Computed values

SiClI(ads) → SiI(ads) + Cl(ads) on C54-TiSi₂(131) (Si/Ti termination, a < b < c) | r2SCAN+rVV10//rev-vdW-DF2 (remark: the same calculation in rev-vdW-DF2 missed its lab check; no saddle was found on the path) | E_max(proposed path) − E(adsorbed reactant) 0.00 eV
amorphous SiO₂ with a surface concentration of 1.4 free –OH sites/nm², etch step (*O)3Si(OH) + HF(g) → (*O)2SiF(OH) + *OH (HF breaking the Si-O back bond), initial coordination shell of the reacting Si: 4 O at 1.62, 1.63, 1.65 and 1.66 Å, scissile bond 1.66 Å, supercell area 1.45 nm² | transition-state theory on HSE06-D3(BJ)//r2SCAN+rVV10 with a CCSD(T) cluster correction (remark: r2SCAN+rVV10 missed its lab check on barriers; one patch of a glass that a learned potential made; one site of one small amorphous model; the surface is metastable, as it has a lower form) | log10 of the rate constant in s⁻¹ for passage from the adsorbed state through the TS at 25 °C -3.2 | log10 of the rate constant in s⁻¹ for passage from the adsorbed state through the TS at 250 °C 3.2 | log10 of the rate constant in s⁻¹ for passage from the adsorbed state through the TS at 600 °C 6.6
pristine (111) facet of Al, ordered monolayer of the phosphonic acid C12H27O3P (R-PO(OH)2 → RPO3* + H2, R = dodecyl), Γ = 4.15 molecules nm⁻², 2/cell | rev-vdW-DF2 | gauche defect count of the molecular tails 0 per cell | average number of bonds to the surface 3 per molecule | average length of the bonds between the molecule's oxygen and surface aluminum 1.86 Å
(111) face of TiN with NH filling all positions of the missing next nitrogen layer, Al atom (in AlCl2; bonded to 2 Cl, and to 2 N of the surface) of the adsorbed product of the step N-H* + AlCl3 → N-AlCl2* + HCl, adsorbed at a surface density of 1.08 × 10¹⁴ per cm² | RPBE ΔSCF on r2SCAN+rVV10 geometries (remark: not checked against measurements; an idealized termination; the product may have lower forms) | XPS chemical shift of Al 2p3/2 vs. Al bonded to 3 Cl in AlCl₃(g) (adsorbate-free surface work function added) -5.85 eV
amorphous InGaZnO₄ with 6.9 OH/nm², band of the antisymmetric C-H stretch of CH3 bonded to Al (2 modes per cell) at the reacting site before the step O-AlMe(OiPr)* + H2O → O-Al(OH)(OiPr)* + CH4 (earlier: AlMe2(OiPr) monomer binds at O-H and loses Me as CH4), computational cell 1.2 nm² in area | rev-vdW-DF2 (remark: not checked against measurements; one small patch, and a learned potential made the glass) | infrared intensity I_⊥ (per cell, field perpendicular to the surface plane) 0.8 km/mol
magnesium cluster containing 3 atoms, supported on cobalt(0001), lowest-energy structure found, unreacted with the surface | r2SCAN+rVV10 (remark: this method missed its lab check) | per-atom dissociation energy of the supported cluster into isolated adatoms -0.07 eV | dissociation energy for loss of one atom as an isolated adatom -0.10 eV | energy per atom relative to the bulk metal -0.46 eV | E_b/n relative to isolated gas-phase atoms (positive = bound) 2.27 eV
Hf at the coincidence interface of Ru(0001) with β-Si₃N₄(0001), lowest-energy interstitial site, 1 solute per 1.58 nm², 25:3 surface-cell coincidence, twist 30°, Si₃N₄ strain 2.6% and 2.6% | r2SCAN (remark: not checked against measurements; an idealized interface, with no sites tried inside the Si3N4) | ΔE_seg (bulk Ru substitutional reference, negative = exothermic segregation) -1.87 eV
HfSiO4 [I41/amd], Al on Si's site next to P on Si's site, charge +1, spin 1/2, about Cs symmetry, nucleus: Si with 4 O at 1.63 Å, 3.31 Å from the atom with the most spin | HSE06 (remark: the isotropic part lacks core polarization) | ²⁹Si principal hyperfine coupling constant (smallest in magnitude) 0.88 MHz | ²⁹Si principal hyperfine coupling constant (intermediate in magnitude) 1.75 MHz | ²⁹Si principal hyperfine coupling constant of largest magnitude 1.96 MHz
baddeleyite (ZrO₂), substitutional Si impurity at the Zr site neighboring a substitutional Ga impurity at the Zr site (Si_Zr–Ga_Zr), charge 0, spin 1/2, about C1 symmetry, nucleus: O with 1 Si at 1.66 Å and 2 Zr at 2.22 to 2.80 Å, 2.13 Å from the atom with the most spin | r2SCAN on HSE06 geometries (remark: a lower, rearranged state exists) | ¹⁷O nuclear quadrupole coupling e²Qq/h 5.65 MHz | integrated spin magnetization in the atom's Voronoi volume 0.376 electrons
wurtzite AlN with Sr on 8.33% of the cation sites and Si on 8.33% of the cation sites, stress-free, one quasi-random Al40Sr4Si4N48 cell, uniform polarization reversal through the layered hexagonal structure | LDA (remark: not checked against measurements) | transition-state energy for polarization switching, relative to the initial polar state 269.9 meV per formula unit | total energy change on polarization reversal with the dopant configuration frozen 1.4 meV per formula unit | switched charge density along c divided by two (P_s) 132.5 μC/cm2
amorphous oxide with a metal composition of In:Ga:Zn = 2:1:2, O atom (bonded to 1 In, 1 Ga and 1 Zn at 1.80 to 2.05 Å), non-defective cell, melt-quench realization 7 | r2SCAN with semicore states (remark: such values missed their lab check; a learned potential made the glass) | ¹⁷O quadrupole coupling constant (C_Q) 4.88 MHz
sphalerite (ZnS), Zn-vacancy-assisted migration of Zn-site Mg, path: the lowest for long-range travel, charge -2 | r2SCAN (remark: a rival form or path lies close; not checked against measurements) | minimum eigenvalue of ΔP_ij = P_ij(saddle) − ⟨P_ij(ground state)⟩, averaged over orientations, P being the elastic dipole tensor (positive for expansion) -5.3 eV | intermediate principal component of the activation elastic dipole, saddle point minus orientation-averaged ground state (positive if it expands the crystal) -1.3 eV | maximum eigenvalue of the elastic dipole difference P_saddle − ⟨P_gs⟩, with ⟨ ⟩ the average over orientations (positive = expansive) 2.3 eV